{"formula": "nickel monoaluminide", "sg": "Pm-3m", "case": "random substitution of nickel by rhenium, c = 11.8/100 per lattice site, or 24% relative to Ni sites only", "xc": "DFT (PBEsol)", "typical Re–Re nearest-neighbor distance [angstrom]": 2.96, "typical separation of Re from its nearest Ni neighbour [angstrom]": 2.88, "typical separation of Re from its nearest Al neighbour [angstrom]": 2.53, "typical Ni–Ni nearest-neighbor distance [angstrom]": 2.83, "typical separation of Ni from its nearest Al neighbour [angstrom]": 2.47, "typical Al–Al nearest-neighbor distance [angstrom]": 2.82}